First-principles data

Zr6C2N [P-31m] by optB88-vdW -> average volume per atom 16.9 Å³ per atom
In2Al2NP3 [P3m1] by LDA -> average volume per atom 20.1 Å³ per atom
Ca2ZnY [P4mm] by PBEsol -> elastic constant C13 19.95 GPa, elastic constant C33 47.32 GPa, elastic constant C44 18.71 GPa, orientationally averaged unscreened plasma frequency 2.373 eV, in-plane Drude plasma frequency 2.371 eV, free-carrier plasma energy in the c direction 2.378 eV
Pt3Rh [Pm-3m], in the Mn3Rh lattice by PBEsol (remark: without LO-TO splitting) -> ω_max(Γ) 377 1/cm
F [Fmmm], at 2 gigapascals by LDA -> average volume per atom 10.8 Å³ per atom
AgIn2 [Fm-3m], in the CuIn2 lattice by LDA -> near-Fermi-level density of states (DOS, window half-width ≈ 0.2 eV) 0.297 states/eV per atom, Fermi velocity averaged over the Fermi surface 13.29 10⁵ m/s
ZrTiZn [P4/mmm] by SevenNet-l3i5 (machine-learned potential) -> elastic constant C44 48.39 GPa, ν_VRH 0.355, longitudinal wave velocity of the polycrystalline aggregate 4.869 km s⁻¹, shear sound speed (polycrystalline) 2.308 km s⁻¹, Debye temperature derived from elastic moduli 292.4 K
Sc2Zn2Sn [Cmmm] by PET-OMat-S (machine-learned potential) -> average volume per atom 19.5 Å³ per atom
CrVO4-type InPO4 by PBEsol (remark: without LO-TO splitting) -> ω_max(Γ) 1127 1/cm
CaMg5P4 [P-3m1] by HSE06 -> Debye temperature derived from elastic moduli 473.8 K
LiHfRhPb [F-43m] by BLYP (remark: without LO-TO splitting) -> ω_max(Γ) 321 1/cm
Ca5Mg3Si4 [P-43m] by r2SCAN -> E_f -0.41 eV atom⁻¹
CdSn3O4 [Amm2], ε_biax = +1% in the (001) plane by HSE06+D3(BJ) -> ΔE vs. the undeformed cell 1.744 meV/atom, mean biaxial stress (tension positive) 1.683 GPa
SrAu2Al2 [I4/mmm] by optPBE-vdW -> E_f -0.70 eV atom⁻¹
anatase TiO2 [I41/amd], +2% biaxial strain in the (100) plane by r2SCAN -> cell parameter along the c axis 9.782 angstrom, theoretical density 3.769 g cm⁻³, average nearest-neighbor distance 1.936 angstrom, d_min(Ti–first shell) 1.921 angstrom, largest Ti–ligand distance in the first coordination shell 2.047 angstrom, lattice strain Δd/d0 of the (100) planes -1.605 %; vs expt.: unstrained TiO2 (anatase, I41/amd): a = 3.78, c = 9.49 Å, density 3.9 g/cm³ (theoretical density)
CsLi2Cl2I [P21/m] by DSH -> computed bandgap 7.78 eV